DFT results

Co(CH<sub>2</sub>CHCH<sub>2</sub>)(CO)* dissociation into Co(CO)* and CH<sub>2</sub>CHCH<sub>2</sub>* on the Al/Co-terminated CoAl(110) surface was studied in harmonic transition-state theory on r2SCAN+rVV10//rev-vdW-DF2 (remark: the same calculation in rev-vdW-DF2 missed its lab check on barriers; a structure isn't fully relaxed; the energy of spin polarization is rev-vdW-DF2's; may be too high, as its change with spin is borrowed; the slab's lower magnetic state isn't used), where its log10 of the forward rate coefficient in s⁻¹ at 200 °C equals 2.1, its log10 of the forward rate coefficient in s⁻¹ at 300 °C equals 4.3 and its log10 of the forward rate coefficient in s⁻¹ at 400 °C equals 5.7.

Within DFT (r2SCAN), sulfur substituted for aluminum at the coincidence interface of NiAl(110) and oxygen-terminated alpha-quartz SiO<sub>2</sub>(0001) (substitutional solute on the Al sublattice at 0.7 Å from the interfacial plane, 1.74 nm² per solute, 15:8 supercell matching, rotation 30°, in-plane strain in SiO<sub>2</sub> of 2.9% and 0.8%) (remark: not checked against measurements; an idealized interface, with no sites tried inside the SiO2; the partner has distorted; a lower, rearranged form isn't counted; the solute relaxes over 1 Å off that site) is found to have an E<sub>seg</sub> relative to a substitutional site in bulk NiAl (negative if bound) of -2.50 eV.

The recoil ejection of Al from the surface of bare Al(111) (kick 25° from the outward normal at a random open azimuth to the Al atom, which has 9 Al-Al bonds to the surface and is outermost, 0.83 nm² cell at 0 K) was studied in DFT (r2SCAN) (remark: this method missed its lab check on differences between elements' cohesive energies), where its frozen-geometry removal energy E<sub>rem</sub> of neutral Al equals 4.20 eV.

A C atom (bonded to H and 2 C; one of 3 alike) of intact adsorbed pyridine on bare (-111) surface of monoclinic HfO<sub>2</sub> (surface concentration Γ = 0.76 nm⁻²) was studied in HSE06 ΔSCF on r2SCAN+rVV10 geometries (remark: not checked against measurements), where its core-level C 1s binding-energy shift (relative to C bonded to H and 2 C in gaseous pyridine, 1.39 and 1.39 Å from its heavy neighbours) equals 0.23 eV.